- Cd2ZnSTe2 [P3m1, no. 156], neutral Te_Cd center (next to 3 S and 1 Te), pure-element reservoirs, 24-atom supercell: PBE+D3(BJ) (remark: doubtful: it includes the strain energy of another functional's geometry) formation energy 2.89 eV
- MgZn5S4Te2 [P3m1, no. 156], neutral v_Zn center (site 4 of 5), supercell size: 36 atoms: DFT (PBEsol) mean outward shift of the defect site's first shell of neighbours -0.249 Å, largest shift of a host atom 0.295 Å